Calculated properties

## solid Au(C12H27P)(C6H9) (C12H27P has SMILES CC(C)(C)P(C(C)(C)C)C(C)(C)C, C6H9 has SMILES [C-]#CC(C)(C)C), molecular crystal, space group Pna21, 4 formula units per primitive cell
r²SCAN+rVV10//rev-vdW-DF2 results
remark: the same calculation in rev-vdW-DF2 missed its lab check on differences between like compounds; melting and decomposition are ignored; a very soft mode may overstate the entropy and pressure
decimal logarithm of the saturated vapour pressure in Pa at 25 °C: -8.0
decimal logarithm of the saturated vapour pressure in Pa at 150 °C: -0.4
decimal logarithm of the saturated vapour pressure in Pa at 200 °C: 1.4
decimal logarithm of the saturated vapour pressure in Pa at 250 °C: 3.0
sublimation temperature at 1 Torr vapor pressure: 494 K

## solid Ru(C20H28) (C20H28 has SMILES CC(C)(C)C([c-]1cccc1)C([c-]1cccc1)C(C)(C)C), molecular crystal, space group P21212, 2 formula units per primitive cell, an ordered model of a disordered crystal
PBE0-D4//rev-vdW-DF2 results
remark: the same calculation in rev-vdW-DF2 missed its lab check on differences between like compounds; melting and decomposition are ignored; this method overstates metal-organics' vapor pressures, on average over tenfold
decimal logarithm of the saturated vapour pressure in Pa at 25 °C: -0.9
decimal logarithm of the saturated vapour pressure in Pa at 125 °C: 3.3
decimal logarithm of the saturated vapour pressure in Pa at 175 °C: 4.7
decimal logarithm of the saturated vapour pressure in Pa at 225 °C: 5.8
sublimation temperature at 1 Torr vapor pressure: 364 K

## solid Ti(C4H10Se)2Cl4 (C4H10Se has SMILES CC[Se]CC), molecular crystal, space group P21/c, 4 formula units per primitive cell
PBE0-D4//rev-vdW-DF2 results
remark: the same calculation in rev-vdW-DF2 missed its lab check on differences between like compounds; melting and decomposition are ignored; this method overstates metal-organics' vapor pressures, on average over tenfold
decimal logarithm of the saturated vapour pressure in Pa at 25 °C: -3.0
decimal logarithm of the saturated vapour pressure in Pa at 125 °C: 2.1
decimal logarithm of the saturated vapour pressure in Pa at 175 °C: 3.8
decimal logarithm of the saturated vapour pressure in Pa at 225 °C: 5.1
sublimation temperature at 1 Torr vapor pressure: 398 K

## solid Ti2(iPr-amd)2Cl6, molecular crystal, space group P21/c, 2 formula units per primitive cell
r²SCAN-D4//rev-vdW-DF2 results
remark: the same calculation in rev-vdW-DF2 missed its lab check on differences between like compounds; melting and decomposition are ignored; this method overstates metal-organics' vapor pressures, on average over tenfold
decimal logarithm of the saturated vapour pressure in Pa at 25 °C: -0.5
decimal logarithm of the saturated vapour pressure in Pa at 75 °C: 2.1
decimal logarithm of the saturated vapour pressure in Pa at 125 °C: 4.1
decimal logarithm of the saturated vapour pressure in Pa at 175 °C: 5.6
sublimation temperature at 1 Torr vapor pressure: 348 K

## solid Al2(OSiMe3)2Cl4, molecular crystal, space group P21/c, 2 formula units per primitive cell
rev-vdW-DF2 results
remark: this method missed its lab check on differences between like compounds; melting and decomposition are ignored; this method overstates metal-organics' vapor pressures, on average over tenfold; this functional's sublimation energies depend on the pseudopotentials
decimal logarithm of the saturated vapour pressure in Pa at 25 °C: -1.8
decimal logarithm of the saturated vapour pressure in Pa at 50 °C: -0.3
decimal logarithm of the saturated vapour pressure in Pa at 100 °C: 2.0

## solid W(C5H8N2)(CO)5 (C5H8N2 has SMILES Cn1[c-][n+](C)cc1), molecular crystal, space group Cc, 4 formula units per primitive cell, hypothetical packing copied from the Cr analogue
r²SCAN+rVV10//rev-vdW-DF2 results
remark: the same calculation in rev-vdW-DF2 missed its lab check on differences between like compounds; melting and decomposition are ignored
decimal logarithm of the saturated vapour pressure in Pa at 25 °C: -3.0
decimal logarithm of the saturated vapour pressure in Pa at 50 °C: -1.4
decimal logarithm of the saturated vapour pressure in Pa at 100 °C: 1.2
decimal logarithm of the saturated vapour pressure in Pa at 150 °C: 3.1
sublimation temperature at 1 Torr vapor pressure: 396 K

## solid Cu(C5H2F7N2)2 (C5H2F7N2 has SMILES N=C(C(F)=C([NH-])C(F)(F)F)C(F)(F)F), molecular crystal, space group P42/n, 4 formula units per primitive cell
r²SCAN+rVV10//rev-vdW-DF2 results
remark: the same calculation in rev-vdW-DF2 missed its lab check on differences between like compounds; melting and decomposition are ignored
decimal logarithm of the saturated vapour pressure in Pa at 25 °C: -7.5
decimal logarithm of the saturated vapour pressure in Pa at 75 °C: -4.1
decimal logarithm of the saturated vapour pressure in Pa at 125 °C: -1.5
decimal logarithm of the saturated vapour pressure in Pa at 175 °C: 0.4
sublimation temperature at 1 Torr vapor pressure: 503 K

## solid Mo(dmamp)2(NtBu)2, molecular crystal, space group P-1, 2 formula units per primitive cell, hypothetical packing copied from the W analogue
r²SCAN-D4//rev-vdW-DF2 results
remark: the same calculation in rev-vdW-DF2 missed its lab check on differences between like compounds; melting and decomposition are ignored; this method overstates metal-organics' vapor pressures, on average over tenfold
decimal logarithm of the saturated vapour pressure in Pa at 25 °C: -0.9
decimal logarithm of the saturated vapour pressure in Pa at 100 °C: 3.0
decimal logarithm of the saturated vapour pressure in Pa at 150 °C: 4.7
decimal logarithm of the saturated vapour pressure in Pa at 200 °C: 6.1
sublimation temperature at 1 Torr vapor pressure: 354 K

## solid Ca(C14H23)2(thf) (C14H23 has SMILES CC(C)c1cc(C(C)C)c(C(C)C)[cH-]1), molecular crystal, space group C2/c, 2 formula units per primitive cell, hypothetical packing copied from the Sr analogue
PBE0-D4//rev-vdW-DF2 results
remark: the same calculation in rev-vdW-DF2 missed its lab check on differences between like compounds; melting and decomposition are ignored; this method overstates metal-organics' vapor pressures, on average over tenfold
decimal logarithm of the saturated vapour pressure in Pa at 25 °C: -5.5
decimal logarithm of the saturated vapour pressure in Pa at 200 °C: 3.5
decimal logarithm of the saturated vapour pressure in Pa at 250 °C: 4.9
decimal logarithm of the saturated vapour pressure in Pa at 300 °C: 6.1
sublimation temperature at 1 Torr vapor pressure: 434 K

## solid Sn(C7H5O2)2(Me)2 (C7H5O2 has SMILES O=c1cccccc1[O-]), molecular crystal, space group P21/c, 4 formula units per primitive cell
r²SCAN+rVV10//rev-vdW-DF2 results
remark: the same calculation in rev-vdW-DF2 missed its lab check on differences between like compounds; melting and decomposition are ignored
decimal logarithm of the saturated vapour pressure in Pa at 25 °C: -6.6
decimal logarithm of the saturated vapour pressure in Pa at 125 °C: -0.5
decimal logarithm of the saturated vapour pressure in Pa at 175 °C: 1.5
decimal logarithm of the saturated vapour pressure in Pa at 225 °C: 3.1
sublimation temperature at 1 Torr vapor pressure: 466 K

## solid Fe(C5F5)(C5H5) (C5F5 has SMILES Fc1c(F)c(F)[c-](F)c1F), molecular crystal, space group P21/m, 2 formula units per primitive cell
r²SCAN+rVV10//rev-vdW-DF2 results
remark: the same calculation in rev-vdW-DF2 missed its lab check on differences between like compounds; melting and decomposition are ignored
decimal logarithm of the saturated vapour pressure in Pa at 0 °C: -1.9
decimal logarithm of the saturated vapour pressure in Pa at 25 °C: -0.6
decimal logarithm of the saturated vapour pressure in Pa at 50 °C: 0.6
decimal logarithm of the saturated vapour pressure in Pa at 100 °C: 2.4
sublimation temperature at 1 Torr vapor pressure: 364 K

## solid In2(mmp)2(Me)4, molecular crystal, space group P21/c, 2 formula units per primitive cell
r²SCAN-D4//rev-vdW-DF2 results
remark: the same calculation in rev-vdW-DF2 missed its lab check on differences between like compounds; melting and decomposition are ignored; this method overstates metal-organics' vapor pressures, on average over tenfold
decimal logarithm of the saturated vapour pressure in Pa at 25 °C: -1.0
decimal logarithm of the saturated vapour pressure in Pa at 75 °C: 1.7
decimal logarithm of the saturated vapour pressure in Pa at 125 °C: 3.7
decimal logarithm of the saturated vapour pressure in Pa at 175 °C: 5.2
sublimation temperature at 1 Torr vapor pressure: 358 K

## solid Os(C5H4Br)(C5H5) (C5H4Br has SMILES Brc1ccc[cH-]1), molecular crystal, space group P21/m, 2 formula units per primitive cell, hypothetical packing copied from the Ru analogue
r²SCAN+rVV10//rev-vdW-DF2 results
remark: the same calculation in rev-vdW-DF2 missed its lab check on differences between like compounds; melting and decomposition are ignored
decimal logarithm of the saturated vapour pressure in Pa at 25 °C: -2.0
decimal logarithm of the saturated vapour pressure in Pa at 50 °C: -0.6
decimal logarithm of the saturated vapour pressure in Pa at 100 °C: 1.6
decimal logarithm of the saturated vapour pressure in Pa at 150 °C: 3.2
sublimation temperature at 1 Torr vapor pressure: 389 K

## crystalline Cu(CF3COCHCOCF3)2, molecular crystal, space group P-1, 1 formula unit per primitive cell
r²SCAN-D4//rev-vdW-DF2 results
remark: the same calculation in rev-vdW-DF2 missed its lab check on differences between like compounds; melting and decomposition are ignored; this method overstates metal-organics' vapor pressures, on average over tenfold; a very soft mode may overstate the entropy and pressure
decimal logarithm of the saturated vapour pressure in Pa at 25 °C: -1.2
decimal logarithm of the saturated vapour pressure in Pa at 50 °C: 0.4

## solid Ga2(C4H11OSi)2(CH2SiMe3)4 (C4H11OSi has SMILES C[Si](C)(C)C[O-], CH2SiMe3 has SMILES C[Si](C)(C)[CH2-]), molecular crystal, space group P-1, 2 formula units per primitive cell
r²SCAN-D4//rev-vdW-DF2 results
remark: the same calculation in rev-vdW-DF2 missed its lab check on differences between like compounds; melting and decomposition are ignored; this method overstates metal-organics' vapor pressures, on average over tenfold
decimal logarithm of the saturated vapour pressure in Pa at 25 °C: -4.1
decimal logarithm of the saturated vapour pressure in Pa at 150 °C: 3.2
decimal logarithm of the saturated vapour pressure in Pa at 200 °C: 5.0
decimal logarithm of the saturated vapour pressure in Pa at 250 °C: 6.5
sublimation temperature at 1 Torr vapor pressure: 398 K